Mn substituting for Ti in TiTaC2 in R-3m (1 in 7) was studied in MACE-MPA-0 (machine-learned potential), where its energy of substitution equals 3.05 eV.
Within DFT (LDA), the Hg_In defect in Sc5In2N7 in Immm, #71 (1 of 4 replaced) (remark: doubtful: it includes the strain energy of another functional's geometry) is found to have an energy of substitution of 3.07 eV.
Within DFT-PBEsol, the O_N defect (site 3 of 5) in Ga6N5P in Cm, #8 (1 of 10 replaced) is found to have an energy of substitution of -1.20 eV.
Within DFT-PBE, the Cl_Se defect in CdZn3S3Se in Cm, #8 ((001) biaxial strain ε∥ = +1.6% (ordered-cell indexing), 1 of 4 sublattice sites) is found to have an energy of substitution of 1.04 eV.
Within SevenNet-l3i5+D3(BJ) (machine-learned potential), N substituting for O (site 2 of 3) in TiSi3O8 in Immm (1 in 24) is found to have an energy of substitution of 4.77 eV.
Within DFT-PBE, the Si_N defect (site 3 of 3) in Sc5InN6 in P-3m1, #164 (1 of 18 replaced) (remark: doubtful: it includes the strain energy of another functional's geometry) is found to have an energy of substitution of 6.66 eV.
Ge substituting for As (next to 1 Al and 3 Ga) in Ga2AlAs3 in Cm (under -1% of biaxial strain in the (001) plane, 1 in 15) was studied in DFT-PBE (remark: doubtful: it includes the strain energy of another functional's geometry), where its energy of substitution equals 1.32 eV.
Zn substituting for Ga (site 1 of 3) in Ga3AlO6 in R3 (1 in 12) was studied in MACE-MPA-0 (machine-learned potential), where its energy of substitution equals 2.27 eV.
Al substituting for Sn in Nb4Co4Sn3Pb in P-43m (1 in 6) was studied in DFT-PBEsol, where its energy of substitution equals 0.68 eV.
The Ta_Ti defect in TiNi3As4 in P-3m1, #164 (1 of 4 replaced) was studied in DFT-PBE (remark: doubtful: it includes the strain energy of another functional's geometry), where its energy of substitution equals 0.91 eV.
Within DFT-PBE, Al substituting for Si (site 1 of 2) in GeSi3O8 in P2/m (1 in 12) is found to have an energy of substitution of 0.37 eV.
Within MACE-MPA-0 (machine-learned potential), N substituting for C (next to 1 Si) in Pt2Si3C3Sn2 in P3m1 (1 in 12) is found to have an energy of substitution of -1.95 eV.
Within r2SCAN+rVV10+SOC, the Ge_In defect in Sc2InAl2N5 in R3m, #160 (1 of 4 replaced) (remark: doubtful: it includes the strain energy of another functional's geometry) is found to have an energy of substitution of 0.88 eV.
P substituting for S (next to 3 Ta) in TaMoS2Se2 in P3m1 (1 in 8) was studied in SevenNet-0 (machine-learned potential) (remark: doubtful: it includes the strain energy of another functional's geometry), where its energy of substitution equals 0.69 eV.
The B_C defect in MgCNi3 in R-3m, #166 (1 of 7 replaced) was studied in DFT-PBE, where its energy of substitution equals -0.55 eV.
The Ga_Al defect in NiCuAl in I4mm, #107 (1 of 9 replaced) was studied in PET-OMat-S (machine-learned potential), where its energy of substitution equals 0.48 eV.